{"formula": "clean monoclinic HfO₂(001) surface", "case": "C atom (bonded to 3 H and Si; one of 3 alike) of intact adsorbed SiMe3Cl, areal coverage of 0.95 per square nanometer", "xc": "PBEsol ΔSCF on r2SCAN+rVV10 geometries", "remark": "its lab check passed, but had no case like this; the surface is metastable, as it has a lower form; at best metastable, as a reacted form is lower; a bond of the surface opens", "C 1s core-level binding energy (CLBE, from the surface's pre-adsorption vacuum level, aligned to one measured peak) [eV]": 290.38}
{"formula": "β-Si₃N₄ (0001) surface without adsorbates", "case": "C atom (in C8H12Pt; bonded to 3 H and Pt; C-Pt 2.00 Å) of reacted Pt(MeCp)Me3 (split into C9H15Pt (on N and Si) and H (on N)), areal coverage of 0.67 per square nanometer", "xc": "PBEsol ΔSCF on r2SCAN+rVV10 geometries", "remark": "its lab check passed, but had no case like this; the surface is metastable, as it has a lower form; other products may be lower", "C 1s core-level binding energy (CLBE, from the surface's pre-adsorption vacuum level, aligned to one measured peak) [eV]": 290.43}
{"formula": "bare Si₀.₅Ge₀.₅(100) slab with surface dimers buckled in a p(2 × 2) pattern", "case": "C atom (bonded to 3 H and Si; one of 2 alike) of intact adsorbed SiMe2(NMe2)2, areal coverage of 0.82 per square nanometer", "xc": "HSE06 ΔSCF on r2SCAN+rVV10 geometries", "remark": "its lab check passed, but had no case like this; one random arrangement of the alloy; at best metastable, as a reacted form is lower", "C 1s core-level binding energy (CLBE, from the surface's pre-adsorption vacuum level, aligned to one measured peak) [eV]": 289.47}
{"formula": "bare (110)-oriented tungsten surface", "case": "C atom (bonded to 2 H and 2 C, and to W of the surface) of intact adsorbed butanal, areal coverage of 0.88 per square nanometer", "xc": "RPBE ΔSCF on r2SCAN+rVV10 geometries", "remark": "its lab check passed, but had no case like this", "EB(C 1s) (EF = 0, calibrated to one experimental line) [eV]": 285.17}